When solid Bi(C9H18NSe2)3 (C9H18NSe2 has SMILES CCCCN(CCCC)C(=[Se])[Se-]) (molecular crystal, P1̄, Z = 4 (primitive cell), ordered model of the disordered structure) is calculated with rev-vdW-DF2, the mean Bi-Se bond length is 2.964 Å, the shortest intermolecular H-H contact is 2.05 Å, the shortest intermolecular C-H contact is 2.71 Å, the shortest intermolecular Se-H contact is 2.87 Å and the shortest intermolecular Bi-Se contact is 3.25 Å.